Computed values

## tetragonal lanthanum cobalt nickel silicide (La$_2$Co$_3$NiSi$_4$) (P-4m2), neutral Co-site vacancy (site 3 of 3), 30 atoms/cell
r²SCAN results
electronic density of states near the Fermi level (within about 0.4 eV): 0.616 states/eV per atom
spin polarization ratio near the Fermi energy: 16.62 %
net magnetic moment of the simulation cell (spin only): 7.397 μB
largest atomic spin magnetic moment: 1.209 μB

## V2WMoSi8 (P2/m)
BLYP results
electronic density of states near the Fermi level (within about 0.4 eV): 0.329 states/eV per atom

## monoclinic Ga3 N1 P1 Sb1 (C2)
r²SCAN results
electronic density of states near the Fermi level (within about 0.4 eV): 0.188 states/eV per atom

## hexagonal Ru$_3$Ir intermetallic (P-6m2), substitutional Ni impurity at the Ru site (next to 3 Ir and 9 Ru), 1/27 substitution
GGA-PBEsol results
electronic density of states near the Fermi level (within about 0.4 eV): 0.853 states/eV per atom

## Ag8Sn3 (C2/m), Al substituting for Sn (next to 11 Ag and 1 Sn), 1 in 9
GGA-PBEsol results
electronic density of states near the Fermi level (within about 0.4 eV): 0.296 states/eV per atom

## orthorhombic barium tin rhodium germanide (BaSnRhGe$_2$) (Fmm2)
LDA (VWN) results
electronic density of states near the Fermi level (within about 0.4 eV): 0.437 states/eV per atom

## CuAu-type NbIr, substitutional Ta impurity at the Ir site, 1/16 substitution
r²SCAN results
electronic density of states near the Fermi level (within about 0.4 eV): 0.690 states/eV per atom

## D03 Fe$_3$Ge, substitutional In impurity at the Fe site (next to 4 Fe and 4 Ge), with 4.17% indium
optPBE-vdW results
electronic density of states near the Fermi level (within about 0.4 eV): 0.865 states/eV per atom
spin polarization ratio near the Fermi energy: -4.88 %
largest atomic spin magnetic moment: 2.513 μB

## hexagonal Au1 C2 Nb4 Si1 (P-6m2), neutral C-site vacancy, 32 atoms/cell
r²SCAN-L results
electronic density of states near the Fermi level (within about 0.4 eV): 0.549 states/eV per atom

## trigonal Mg$_3$RuZn$_8$ intermetallic (P3m1)
r²SCAN+SOC results
electronic density of states near the Fermi level (within about 0.4 eV): 0.235 states/eV per atom

## HfPd (Cmcm), Ag substituting for Pd, 1 in 12
r²SCAN results
electronic density of states near the Fermi level (within about 0.4 eV): 0.639 states/eV per atom

## cubic Laves phase NbCr$_2$, substitutional Ge impurity at the Cr site, 1/16 substitution
BLYP results
electronic density of states near the Fermi level (within about 0.4 eV): 1.050 states/eV per atom

## Sr2MgIn7 (P-4m2), Sn substituting for In (site 2 of 5), 1 in 28
MS-PBEl results
electronic density of states near the Fermi level (within about 0.4 eV): 0.308 states/eV per atom

## hexagonal AuIn intermetallic (P6$_3$/mmc)
GGA-PBEsol results
electronic density of states near the Fermi level (within about 0.4 eV): 0.399 states/eV per atom

## Mg3Pd3In (R-3m), Fe substituting for Pd, 1 in 12
GGA-PBEsol results
electronic density of states near the Fermi level (within about 0.4 eV): 0.419 states/eV per atom
spin polarization ratio near the Fermi energy: -16.94 %
net magnetic moment of the simulation cell (spin only): 1.286 μB
largest atomic spin magnetic moment: 1.857 μB

## tetragonal vanadium boride (V$_3$B$_2$) (P4/mbm), substitutional Ag impurity at the vanadium site (6-fold site), 1/18 substitution
MS1 results
electronic density of states near the Fermi level (within about 0.4 eV): 0.414 states/eV per atom

## trigonal Zr$_3$IrGa$_5$ intermetallic (P31m)
BEEF-vdW results
electronic density of states near the Fermi level (within about 0.4 eV): 0.445 states/eV per atom

## CrPdAs (Pnma)
v2-sregTM results
electronic density of states near the Fermi level (within about 0.4 eV): 0.306 states/eV per atom
spin polarization ratio near the Fermi energy: 53.89 %
largest atomic spin magnetic moment: 3.152 μB

## ZrIr2Pd (P4/mmm), neutral Pd vacancy, 32-atom cell
GGA-PBEsol results
electronic density of states near the Fermi level (within about 0.4 eV): 0.732 states/eV per atom

## TaSn2SSe5 (Cm), neutral Li interstitial, 27-atom cell
r²SCAN+rVV10 results
electronic density of states near the Fermi level (within about 0.4 eV): 0.275 states/eV per atom

## hexagonal BaFeO$_3$, substitutional Ir impurity at the Fe site (site 1 of 2), 1/6 substitution
GGA-PBEsol results
electronic density of states near the Fermi level (within about 0.4 eV): 0.399 states/eV per atom
spin polarization ratio near the Fermi energy: -57.12 %
net magnetic moment of the simulation cell (spin only): 15 μB
largest atomic spin magnetic moment: 3.362 μB

## orthorhombic zirconium tungsten molybdenum sulfide (Zr$_2$WMoS$_8$) (Pmm2), neutral interstitial F, 24 atoms/cell
GFN1-xTB (tight binding) results
remark: doubtful: the cell, or its vacuum, may be too small for this result
electronic density of states near the Fermi level (within about 0.4 eV): 0.586 states/eV per atom

## tetragonal niobium silicide (Nb$_3$Si$_2$) (P4/mbm), substitutional Ir impurity at the Nb site (6-fold site), with 16.7% iridium
optB88-vdW results
remark: doubtful: the average over energy may be far from the value at the Fermi level itself, and can even change the other way
electronic density of states near the Fermi level (within about 0.4 eV): 0.641 states/eV per atom

## tetragonal Mn$_3$CoAl$_4$ intermetallic (P4/mmm), substitutional Cd impurity at the Al site (12-fold site), 1/16 substitution
AM05 results
electronic density of states near the Fermi level (within about 0.4 eV): 0.576 states/eV per atom
spin polarization ratio near the Fermi energy: -33.26 %
net magnetic moment of the simulation cell (spin only): 29.48 μB
largest atomic spin magnetic moment: 2.561 μB